crystal	space group	case	theory	formation energy per atom [eV atom⁻¹]
Y2Ni2Sn	P4/mbm	ISPIN = 1	DFT (r2SCAN)	-0.57
Zr4Ta2C5	C2/m	-	DFT (r2SCAN)	-0.92
BaBi2S4	R-3m	-	r2SCAN+rVV10	-0.95
Lu2Se3	Pnma	-	r2SCAN+rVV10	-2.05
Cu2Be3Se4	C2	-	DFT (r2SCAN)	-0.57
SrCdMn2O6	C2221	-	r2SCAN+U	-2.07
Sr11Cu2S7	R3m	ISPIN = 1	DFT (r2SCAN)	-1.72
La5Cr3Tc3O18	Cm	-	DFT (r2SCAN)	-2.82